{"compound": "Na2HgOBr2", "space_group": "Cmcm", "method": "r2SCAN meta-GGA", "r²SCAN energy gap without spin-orbit interaction [eV]": 3.23}
{"compound": "orthorhombic KBiCd2F8", "space_group": "Pmmm", "method": "r2SCAN meta-GGA", "r²SCAN energy gap without spin-orbit interaction [eV]": 4.53}
{"compound": "orthorhombic In3AlF6", "space_group": "Fmmm", "method": "r2SCAN meta-GGA", "r²SCAN energy gap without spin-orbit interaction [eV]": 1.29}
{"compound": "monoclinic C18H15FO", "space_group": "Pc", "method": "r2SCAN meta-GGA", "r²SCAN energy gap without spin-orbit interaction [eV]": 3.81}